DFT results

bare Ru(0001) slab, surface Ru atom (bonded to 9 Ru, and to Cl and Mo of the adsorbate; 0.1 Å above the adsorbate-free surface's top heavy atom; one of 2 alike) beside the adsorbed product of the step MoCl3* → MoCl2* + Cl* (earlier: MoCl5 dissociates at its bond to Cl, then the fragment gives Cl to the face), adsorbed at an areal density of 0.99/nm² by r2SCAN ΔSCF on r2SCAN+rVV10 geometries (remark: its lab check passed, but had no case like this; the product may have lower forms) → Ru 3d5/2 core-level binding energy (CLBE, Fermi-level reference, aligned to one measured peak) 279.68 eV, EB(Ru 3d5/2) − EB(substrate Ru 3d5/2) -0.32 eV, initial-state part of BE(Ru 3d5/2) − BE(substrate Ru 3d5/2) -0.25 eV, Ru 3d5/2 core-level shift from the substrate line (final-state part only) -0.07 eV